First-principles data

formula  system  functional  remark  ΔE_mix vs. isostructural 2D TiSe2 and 2D ZrSe2 [meV per atom]
Zr3TiSe8  sheet  DFT-PBEsol  doubtful: the cell and its end members may not have kept one structure  15.51